Calculated properties

Formula, System, Functional, Remark, Shortest bond length C-H [Å], Longest bond length C-H [Å], Bond length C-N [Å], Height above the adsorbate-free surface's top heavy atom [Å]
α-cristobalite SiO2(101) with 4.9 single silanols per nm², "C atom (in C9H17N2Zr; bonded to 3 H and N; one of 4 alike) of the adsorbed product of the step O-H* + ZrCp(NMe2)3 → O-Zr(C5H5)(NMe2)2* + HNMe2, coverage 0.61 per nm²", r²SCAN+rVV10, the product may have lower forms, 1.09, 1.10, 1.44, 3.1